First-principles data

[DFT-PBE] MgAl2O4 spinel (space group Fd-3m): theoretical least direct gap = 5.13 eV
[r2SCAN+rVV10] Ba2GeSe4 (space group #11): energy of formation = -1.60 eV/atom
[DFT (r2SCAN)] sodium silver fluoride NaAgF6 (space group #148): volume = 13.9 Å³/atom
[DFT (r2SCAN)] F2LiSY (space group #38): volume = 14.0 Å³/atom